First-principles data

| Compound | Symmetry | Case | Method | Remark | Result | lab value |
|---|---|---|---|---|---|---|
| SiSF8 (0 0 1) surface | No. 81 | - | r2SCAN+rVV10 | - | γ_surf 0.06 J/m² | - |
| NO2F (nitryl fluoride) | No. 43 | - | r2SCAN+rVV10 | - | magnetic moment per atom 0.00 Bohr magnetons per atom | - |
| MgHg3S4 | I-42m | temperature: 900, bands: hse06, carriers: electrons, doping: 19 | strained cells' levels (r2SCAN, without spin-orbit coupling) | - | conduction-band deformation potential 3.9 eV | - |
| lead telluride (PbTe2) | No. 205 | - | HSE | - | calculated minimum direct energy gap 1.09 eV | - |
| LiAlSiTe4 | Pm | (010) surface | r²SCAN | perhaps lowered by a distortion | γ_surf 0.32 J/m² | - |
| CoAs (cobalt arsenide) | No. 62 | (2 1 0)-oriented surface | r²SCAN | - | vacuum work function 4.99 eV | - |
| intermetallic TcBe | No. 51 | - | GGA-PBEsol | - | magnetic moment per atom 0.00 Bohr magnetons per atom | - |
| hafnium tin oxide (HfSnO3) | No. 160 | (11-20)-oriented surface | r²SCAN | - | ionisation energy 4.91 eV | - |
| phenakite-type LiGaGeO4 | - | carriers: electrons | HSE06 with spin-orbit coupling where it matters | - | electron effective mass m* 0.44 m_0 | - |
| iridium zinc gallium germanide (Ir4ZnGa2Ge3) | No. 18 | - | r²SCAN | - | mean atomic volume 15.4 A^3/atom | - |
| ordered Hf0.5Ti0.5N | No. 141 | - | r²SCAN | - | magnetic moment per atom 0.00 Bohr magnetons per atom | - |
| strontium platinum arsenide (Sr4PtAs2) | No. 122 | temperature: 300 | r²SCAN | - | r2SCAN Boltzmann-transport lattice thermal conductivity κl along the best-conducting direction at 300 K 1.20 W/m-K; isotopically pure average lattice thermal conductivity at 300 K (r2SCAN, BTE) 1.07 W/m-K; relative weight of four-phonon processes in the scattering of heat-conducting phonons at 300 K (r2SCAN Boltzmann transport) 10.2 %; phonon MFP at 50% of cumulative κL at 300 K from the Boltzmann transport equation with r2SCAN 5.6 nm; κL along a at 300 K (BTE, r2SCAN) 1.00 W/m-K; component of the lattice thermal conductivity tensor along b at 300 K (DFT-r2SCAN, BTE) 1.00 W/m-K | - |
| HgZnGeTe4 | No. 82 | - | r2SCAN+rVV10 | - | ΔEf -0.20 eV atom⁻¹ | - |
| bismuth nickel scandium oxide (BiNi2ScO6) | No. 146 | double counting: following, bands: r2scan, kelvin: 600, wavelength: 633 | r2SCAN+DMFT at 600 K with no U on the anions, paramagnetic, at long wavelengths | - | long-wavelength refractive index from DMFT 2.50 | - |
| MgPo (magnesium polonide) | No. 166 | - | HSE | - | calculated minimum direct energy gap 1.03 eV | - |
| InSi2P | No. 31 | - | r2SCAN+rVV10 | - | frequency of the softest optical mode at the Brillouin-zone center 54 cm⁻¹; wavenumber of the highest vibrational mode at the Brillouin zone center with TO–LO splitting 494 cm⁻¹; 1/ε∞ − 1/ε_0 0.0100 | - |
| Fe3Cu2Au3 | P4/mmm | (001) surface | r²SCAN | - | γ_surf 1.42 J/m² | - |
| intermetallic Sr2BeAl | No. 160 | spin-orbit: if heavy | r²SCAN | - | 300 K resistivity of 8-nm-wide square nanowires from r2SCAN, corrected for spin-orbit interaction where applicable 44.3 uOhm cm | - |
| K2AuGa | R3m | (0001) surface | r2SCAN+rVV10 | - | γ_surf 0.13 J/m² | - |
| calcium lead selenide (CaPbSe2) | No. 123 | - | AMSET without the carriers' screening of phonons (r2SCAN's bands fitted to HSE06's, with spin-orbit coupling) | - | POP share of the total hole scattering rate at 300 K (pure crystal) 100 %; AMSET electrical conductivity at 300 K for a hole concentration of 10¹⁹ cm⁻³ 392 S/cm; AMSET-calculated mobility at 300 K for a hole concentration of 10¹⁹ cm⁻³ 245 cm2/V·s | - |
| NaAl4W3Re4O27 (1 0 0) surface | No. 7 | - | r²SCAN | - | γ_surf 0.85 J/m² | - |
| SiC (silicon carbide) | No. 58 | - | HSE | - | ΔEf -0.23 eV atom⁻¹ | SiC (phase not stated): formation enthalpy = -65.3 kJ/mol, or -0.338 eV/atom (298 K) |
| TaSiAs | No. 129 | spin-orbit: if heavy | the Boltzmann equation for a metal (r2SCAN, scaled by Ziman's formula, with PBEsol's spin-orbit correction) | - | phonon-limited resistivity at 77 K from the Ziman formula (r2SCAN, including any spin-orbit correction) 8.32 uOhm cm | - |
| intermetallic LiPd2Sn (1 1 0) surface | No. 225 | - | r²SCAN | - | γ_surf 0.97 J/m² | - |